First-principles data

Q: What does r²SCAN+rVV10 with PBEsol's Born charges and ε∞ give for perovskite-phase SrTiO3 with Ca occupying 4 of the Sr sites in 8 formula units (one quasi-random cell, (001) film at +1% biaxial strain, space group Pm, pseudocubic axes a ≤ b, single domain at 0 K and fixed strain) (remark: this method missed its lab check; the perovskite cell's tilts and polarity may come from its cation order; for one orientation of the dopants; the cell is polar, so this may be a frozen ferroelectric's response; omits the quantum motion that keeps real SrTiO3 non-polar)?
A: The mean static relative permittivity is 110, the static εr perpendicular to the film surface is 96.6, the static dielectric tensor component εaa is 39.6, the static κ along the b axis is 194 and the static permittivity εc is 96.6.